DFT results

According to r2SCAN, halite-type AlN with scandium replacing 45.8% of the host cations (stress-free, one quasi-random Al26Sc22N48 cell) (remark: the same calculation in r2SCAN+rVV10 missed its lab check) has an energy above the wurtzite phase of 59.7 meV per formula unit.